Cd₂SrF₆ [P-3m1], with the lattice vectors of SrCa₂F₆ by SevenNet-l3i5 (machine-learned potential) → bulk modulus K 82 GPa
ordered RuGe₀.₂₅Si₀.₇₅ [R3] by SevenNet-0 (machine-learned potential) → bulk modulus K 46 GPa